formula; system; method; BEEF-vdW energy relative to the mixture of competing phases [meV per atom]
η-carbide-type Ti4Co2O; compare: mixture; BEEF-vdW against the same mixture relaxed again; -26